* Ge (#96), -1.5% biaxial strain in the (001) plane: r²SCAN computed minimum direct band gap 0.807 eV
* ordered LuTa0.5Nb0.5Se4 (#5): HSE06 formation enthalpy -1.19 eV atom⁻¹
* CH2N4 (#1): vdW-DF3-opt1 volume 9.9 Å³ per atom
* NaScCdH6 (#174): SevenNet-l3i5 (machine-learned potential) (remark: without LO-TO splitting) maximum zone-center phonon frequency (no LO-TO splitting) 1266 cm^-1
* TiRu4Al3 (#139): r²SCAN volume 13.6 Å³ per atom
* Sr2Hf3S8 (#12): r²SCAN avg. distance from Sr to its 6 NNs 2.973 Å
* WIr2Cu (#139): HSE06 volume 13.9 Å³ per atom
* NiCu2 (#189): PBEsol D(E) averaged from about 0.2 eV below to about 0.2 eV above EF 0.655 states/eV per atom
* Fe2InB2 (#65): r²SCAN (remark: not the ground state) volume 10.4 Å³ per atom
* AgHg2BS4 (#82): PET-OMat-S (machine-learned potential) formation enthalpy -0.18 eV atom⁻¹
* InGa3P4 (P3m1), -2.4% biaxial strain in the (10-10) plane: r²SCAN frequency of the lowest Γ-point optical mode (negative values denote imaginary frequencies) 49.94 cm^-1
* AuPS2 (#6), -1% biaxial strain in the (100) plane: vdW-DF2 (remark: without LO-TO splitting) maximum zone-center phonon frequency (no LO-TO splitting) 528 cm^-1
* Mo2TiTe6 (#148): r2SCAN+rVV10 volume 26.3 Å³ per atom
* HfSnS4 (#12): r²SCAN (remark: doubtful: it includes the strain energy of another functional's geometry) formation enthalpy -1.11 eV atom⁻¹
* ordered Mg0.25Zn0.75Se0.5Te0.5 (#156): PBEsol (remark: doubtful) lattice thermal conductivity in the c direction at 300 K 4.865 W/m-K
* Mg2Sc3Cu (#123): r2SCAN+SOC (remark: doubtful: it includes the strain energy of another functional's geometry) formation enthalpy -0.12 eV atom⁻¹
* Ge3Si11 (#160): PBEsol speed of sound (shear waves, polycrystal) 4.432 km s⁻¹, ΘD (elastic) 533.2 K
* GaAlBSb3 (#44): PBEsol volume 25.0 Å³ per atom
* V2GaC MAX phase, +3.6% uniaxial strain along [11-20]: HISS volume 11.6 Å³ per atom
* ordered Sc0.2In0.6Ga0.2N (#160), -1.5% biaxial strain in the (0001) plane: HISS computed minimum direct band gap 2.225 eV, strain energy 6.836 meV atom⁻¹, average in-plane stress (tensile positive) -5.261 GPa
* BaSrMgAs2 (#36): r²SCAN computed minimum direct band gap 1.499 eV
* SrCaMgAsBi (Cmc21): PBEsol formation enthalpy -0.94 eV atom⁻¹
* ordered In0.75Al0.25As (#38): HSE06 computed E_gap 0.88 eV
* BeTe (#216), +0.5% biaxial strain in the (111) plane: PBEsol strain energy 0.351 meV atom⁻¹, average in-plane stress (tensile positive) 0.712 GPa
* WAlC2 (#156): r²SCAN D(E) averaged from about 0.2 eV below to about 0.2 eV above EF 0.419 states/eV per atom, ⟨vF⟩ 3.213 10⁵ m/s, unscreened plasma energy averaged over polarisation directions 3.388 eV, Drude plasma frequency for light polarized in the basal plane 3.288 eV, Drude ħω_p (c-axis component) 3.581 eV, ⟨ρλ⟩ (orientational average) 15.76 10⁻¹⁶ Ω m²
* Co4Al2InGe (Pmmm): r²SCAN volume 12.4 Å³ per atom
* LaCuAlSi2 (#107): r²SCAN formation enthalpy -0.46 eV atom⁻¹
* MgAuP (#129): WC (remark: doubtful: it includes the strain energy of another functional's geometry) formation enthalpy -0.27 eV atom⁻¹
* In2AlN3 (#164), -0.8% biaxial strain in the (0001) plane: r²SCAN strain component in the direction normal to (0001) 0.343 %
* Cu4PtAl5 (#123): rSCAN D(E) averaged from about 0.2 eV below to about 0.2 eV above EF 0.240 states/eV per atom
* BiSeBr (#186): HSE06+D3 unit-cell parameter a 4.134 Å, unit cell dimension c 13.11 Å, D_calc 6.297 g/cm^3, ⟨dNN⟩ 2.905 Å, shortest Bi nearest-neighbour distance 2.830 Å, longest Bi bond length in the first coordination shell 3.055 Å [lab value: BiSeBr (Pnma): density = 6.94 g/cm³ (298 K, X-ray)]
* LaHBrI (#160): HSE06+D3 (remark: without LO-TO splitting) maximum zone-center phonon frequency (no LO-TO splitting) 954 cm^-1